r2SCAN+rVV10 predicts that Cs5Lu3Cr2S10 (R-3m) has a calculated minimum direct energy gap of 1.80 eV.
r2SCAN+U predicts that Al3Li5Mo2O10 (Cmc21) has a mass density of 4.41 g cm⁻³ and an energy relative to the most stable decomposition products of 49 meV per atom.
r²SCAN predicts that BH3Ni4 (C2/m) has a formation enthalpy of 0.0 eV atom⁻¹.
r2SCAN+U predicts that CrFeNb2O8 (P2) has a max. atomic moment of 3.98 Bohr magnetons, a μ_0M_s of 0.00 T and an E(lowest non-FM order) − E(FM) of -10 meV per magnetic atom.